[HSE06 + one-dimensional multiphonon theory] monoclinic HfO2 (P21/c), Si on Hf's site next to interstitial H, net spin 1 μB at charge 0 and 0 μB at charge -1 (remark: one charge is never the lowest (negative U); one vibration describes it poorly; the host also self-traps holes; from an extrapolated curve; near or past the s-wave limit, so it only shows fast capture; such values missed their lab check badly, and real capture can be far faster): σp(T = 300 K) for direct multiphonon capture of a hole at a defect of charge -1 = 2e-13 cm², σp(T = 150 K) for direct multiphonon capture of a hole at a defect of charge -1 = 3.9e-13 cm², σp(T = 450 K) for direct multiphonon capture of a hole at a defect of charge -1 = 1.4e-13 cm², direct multiphonon hole capture coefficient at 300 K for the defect in charge state -1 = 1.3e-06 cm³/s, apparent activation energy Eσ for hole capture at charge -1, from the cross-section near 300 K = -0.02 eV
[HSE06 + one-dimensional multiphonon theory] wurtzite GaN (P63mc), Fe on Ga's site next to a vacancy of Ga, net spin 6 μB at charge -2 and 5 μB at charge -3, in a metastable form at charge -3 (remark: the spin is unsure; the carrier changes its orbital on the way; such values missed their lab check badly, and real capture can be far faster): direct MPE electron capture cross section at 300 K (initial charge -2) = 2e-20 cm², direct MPE electron capture cross section at 150 K (initial charge -2) = 1.9e-21 cm², direct MPE electron capture cross section at 450 K (initial charge -2) = 6.4e-20 cm², direct multiphonon electron capture coefficient at 300 K for the defect in charge state -2 = 5.3e-13 cm³/s, Eσ for electron capture near 300 K, initial charge state q = -2 = 0.08 eV